| formula | symmetry | theory | remark | result |
|---|---|---|---|---|
| ZrSnTe4 | P2/m, #10 | PBE+D3(BJ) | - | unit cell dimension a 6.346 Å; b-axis lattice constant 3.921 Å; c-axis length 7.350 Å; density 6.540 g/cc; avg. NN distance rNN 2.904 Å; β (conventional cell) 90.65 deg |
| MgAs2TiS6 | R3, #146 | PET-OMat-S (machine-learned potential) | without LO-TO splitting | top zone-centre optical mode 363 cm-1 |